formula  symmetry  system  functional  ΔHf [eV per atom]  measured
Mn2 N1 Zn2  P4/mmm  -  r2SCAN  -0.13  -
europium fluorobromide (EuBrF)  R3̄m  -  r2SCAN  -3.16  -
Cu3Mo2Cl9  R32  -  r2SCAN+rVV10  -0.88  -
NiThI  P-3m1  -  r2SCAN+rVV10  -0.86  -
Cu1 Ni4 Si2 Zn1  P4/mmm  -  r2SCAN  -0.35  -
Ag2 Rb1 S4 V1  P2  -  r2SCAN+rVV10  -0.78  -
B4 Gd1 V1  P6/mmm  -  r2SCAN  -0.67  -
As3 Ba1 Pd4 Rh1  Cmcm  -  PBE  -0.62  -
TaNbW2Co3  P6/mmm  -  r2SCAN  0.00  -
Sb2 Sn1 Te4  R3̄m  -  r2SCAN+rVV10  -0.18  formation enthalpy -140.4 kJ/mol, or -0.2079 eV/atom (298 K, EMF)
Cu1 Na1 S1  Pnma  -  HSE06  -0.76  -
zinc molybdate (ZnMoO₄)  C222₁  -  r2SCAN  -1.94  ZnMoO4 (P-1): formation enthalpy -1139.7 kJ/mol, or -1.9687 eV/atom
Cr1 Li1 N3 Sr1  P2₁  -  r2SCAN  -0.82  -
MnO(OH)  Cm  -  LDA  -1.58  MnO(OH) (monoclinic, P21/c): formation enthalpy -577 kJ/mol (298 K)
O6 Si1 V2  Fdd2  -  r2SCAN+U  -2.58  -
C1 Cl2 Cr1 Mo1  P2/m  -  r2SCAN+rVV10  -0.76  -
ScCrWO6  P42nm  -  r2SCAN  -2.79  -
C2 Ga1 Mo2 Zr1  P6₃/mmc  without spin polarization  r2SCAN  -0.44  -
Mn2 Ni1 Si6  Cmmm  without spin polarization  PBE  -0.31  -
rhodium vanadate (RhVO₄)  P2₁  -  r2SCAN  -1.85  -
Rb1 Sb1 Te2  C2/c  -  r2SCAN+rVV10  -0.58  -
Li3UO4  I4/mmm  -  PBE  -2.58  -
Cu1 H1 Mn2 O4  C2/m  -  r2SCAN  -1.59  -
Au1 Cs1 Te1  Cmcm  -  HSEsol  -0.74  -